We ran binary-encounter-Bethe (BEB) theory on G0W0 levels//ωB97X-D3(BJ) on gaseous ZnF(acac) (name: (acetylacetonato)fluorozinc) (remark: not checked against measurements) and found that its ⟨σ_ion v⟩ for Maxwellian electrons at kT_e = 2 eV is 2.8e-16 m³/s, its ⟨σ_ion v⟩ for Maxwellian electrons at kT_e = 3 eV is 2.5e-15 m³/s, its ⟨σ_ion v⟩ for Maxwellian electrons at kT_e = 5 eV is 1.8e-14 m³/s and its ⟨σ_ion v⟩ for Maxwellian electrons at kT_e = 10 eV is 1e-13 m³/s.

We ran binary-encounter-Bethe (BEB) theory on G0W0 levels//ωB97X-D3(BJ) on gaseous HfF4(OH2) (name: aquatetrafluorohafnium) (remark: not checked against measurements) and found that its ⟨σ_ion v⟩ for Maxwellian electrons at kT_e = 2 eV is 3.6e-17 m³/s, its ⟨σ_ion v⟩ for Maxwellian electrons at kT_e = 3 eV is 5.8e-16 m³/s, its ⟨σ_ion v⟩ for Maxwellian electrons at kT_e = 5 eV is 6.4e-15 m³/s and its ⟨σ_ion v⟩ for Maxwellian electrons at kT_e = 10 eV is 4.8e-14 m³/s.

When gaseous Ru(EtCp)Me (name: (ethylcyclopentadienyl)(methyl)ruthenium) is calculated with binary-encounter-Bethe (BEB) theory on G0W0 levels//ωB97X-D3(BJ) (remark: not checked against measurements), the ⟨σ_ion v⟩ for Maxwellian electrons at kT_e = 2 eV is 2e-15 m³/s, the ⟨σ_ion v⟩ for Maxwellian electrons at kT_e = 3 eV is 1.1e-14 m³/s, the ⟨σ_ion v⟩ for Maxwellian electrons at kT_e = 5 eV is 5.5e-14 m³/s and the ⟨σ_ion v⟩ for Maxwellian electrons at kT_e = 10 eV is 2.4e-13 m³/s.

We ran binary-encounter-Bethe (BEB) theory on Hartree-Fock orbitals with an ωB97M-V threshold on gaseous ReO3H (name: hydridotrioxorhenium) (remark: not checked against measurements) and found that its ⟨σ_ion v⟩ for Maxwellian electrons at kT_e = 2 eV is 5.7e-17 m³/s, its ⟨σ_ion v⟩ for Maxwellian electrons at kT_e = 3 eV is 7e-16 m³/s, its ⟨σ_ion v⟩ for Maxwellian electrons at kT_e = 5 eV is 6.3e-15 m³/s and its ⟨σ_ion v⟩ for Maxwellian electrons at kT_e = 10 eV is 4.2e-14 m³/s.

We ran binary-encounter-Bethe (BEB) theory on G0W0 levels//ωB97X-D3(BJ) on gaseous SiF3(NCO) (name: trifluoro(isocyanato)silane) (remark: not checked against measurements) and found that its ⟨σ_ion v⟩ for Maxwellian electrons at kT_e = 2 eV is 3.8e-17 m³/s, its ⟨σ_ion v⟩ for Maxwellian electrons at kT_e = 3 eV is 5.3e-16 m³/s, its ⟨σ_ion v⟩ for Maxwellian electrons at kT_e = 5 eV is 5.5e-15 m³/s and its ⟨σ_ion v⟩ for Maxwellian electrons at kT_e = 10 eV is 4.2e-14 m³/s.

When gaseous AgCl(PMe3) (name: chloro(trimethylphosphine)silver) is calculated with binary-encounter-Bethe (BEB) theory on G0W0 levels//ωB97X-D3(BJ) (remark: not checked against measurements), the ⟨σ_ion v⟩ for Maxwellian electrons at kT_e = 2 eV is 8.3e-16 m³/s, the ⟨σ_ion v⟩ for Maxwellian electrons at kT_e = 3 eV is 5.9e-15 m³/s, the ⟨σ_ion v⟩ for Maxwellian electrons at kT_e = 5 eV is 3.5e-14 m³/s and the ⟨σ_ion v⟩ for Maxwellian electrons at kT_e = 10 eV is 1.7e-13 m³/s.

We ran binary-encounter-Bethe (BEB) theory on G0W0 levels//ωB97X-D3(BJ) on gaseous ZnMeCl (name: chloro(methyl)zinc) (remark: not checked against measurements) and found that its ⟨σ_ion v⟩ for Maxwellian electrons at kT_e = 2 eV is 1.9e-16 m³/s, its ⟨σ_ion v⟩ for Maxwellian electrons at kT_e = 3 eV is 1.7e-15 m³/s, its ⟨σ_ion v⟩ for Maxwellian electrons at kT_e = 5 eV is 1.2e-14 m³/s and its ⟨σ_ion v⟩ for Maxwellian electrons at kT_e = 10 eV is 6.5e-14 m³/s.

We ran binary-encounter-Bethe (BEB) theory on G0W0 levels//ωB97X-D3(BJ) on gaseous RhCp(CO)2 (name: dicarbonyl(cyclopentadienyl)rhodium) (remark: not checked against measurements) and found that its ⟨σ_ion v⟩ for Maxwellian electrons at kT_e = 2 eV is 1.1e-15 m³/s, its ⟨σ_ion v⟩ for Maxwellian electrons at kT_e = 3 eV is 6.6e-15 m³/s, its ⟨σ_ion v⟩ for Maxwellian electrons at kT_e = 5 eV is 3.6e-14 m³/s and its ⟨σ_ion v⟩ for Maxwellian electrons at kT_e = 10 eV is 1.7e-13 m³/s.